DFT results

1. the reaction Rh(acac)(cod)* → Rh(CH3C(O)CHC(CH2)O)(cod)* + H* on Rh(111) precovered with 1.3 acac per nm², 1.57 nm² cell, acac: acetylacetonate, cod: 1,5-cyclooctadiene: harmonic transition-state theory on RPBE//rev-vdW-DF2 (remark: any barrier to entering the layer is left out; may be too fast, as any rise to the separated fragments isn't counted) log10 of the reactive uptake coefficient at 300 °C, excluding site blocking by the layer -24.5
2. SiH(CH3)3* dissociation into SiH(CH3)2* and CH3* on Si-precovered Ru(0001) (11.8 Si/nm²), lateral cell area: 1.02 nm²: harmonic transition-state theory on RPBE//rev-vdW-DF2 (remark: the barrier may be too high, as the path starts above the reactants' lowest state; counts from the reactant's rearranged layer; the top may be too high, as its layer is in a higher form than the reactant's; may be too fast, as any rise to the separated fragments isn't counted) reactive sticking coefficient at 300 °C (log10) -20.4
3. the reaction Mo(CH2CHCH2)Cp(CO)2* → Mo(CH2CHCH)Cp(CO)2* + H* on Mo(110) precovered with 1.1 (Cp) per nm², 1.75 nm² cell: harmonic transition-state theory on r²SCAN+rVV10//rev-vdW-DF2 (remark: the same calculation in rev-vdW-DF2 missed its lab check on clean surfaces' barriers; may be too fast, as any rise to the separated fragments isn't counted) log10 of the reactive uptake coefficient at 300 °C, excluding site blocking by the layer 0.0